{"compound": "HfVAlC", "space_group": "P-3m1", "system": "P-3m1 order with 25% unlike pairs", "method": "optB88-vdW", "electronic density of states near the Fermi level (within about 0.4 eV) [states/eV per atom]": 0.525}
{"compound": "Hf₂Ti₂AlN₃", "space_group": "P3̄m1", "system": "at p = 4 GPa", "method": "DFT-PBEsol", "electronic density of states near the Fermi level (within about 0.4 eV) [states/eV per atom]": 0.281}
{"compound": "Zr₃Si", "space_group": "P4₂/n", "method": "BLYP", "electronic density of states near the Fermi level (within about 0.4 eV) [states/eV per atom]": 1.018}
{"compound": "V₅P₄Br₄", "space_group": "Cm", "system": "+2% equibiaxial strain in (001)", "method": "DFT (LDA)", "electronic density of states near the Fermi level (within about 0.4 eV) [states/eV per atom]": 0.545, "strain energy E_s [meV/atom]": 5.191, "mean in-plane stress (negative in compression) [GPa]": 2.370}